[DFT (PBEsol)] Zn12SbAs7O24 (P1): mean distance from Sb to its 3 nearest neighbours = 1.965 Å
[r2SCAN meta-GGA] ordered Cs0.5K0.5ZnSb0.25P0.75 (Cm): mean distance from Sb to its 3 nearest neighbours = 2.545 Å, mean distance from P to its 3 nearest neighbours = 2.388 Å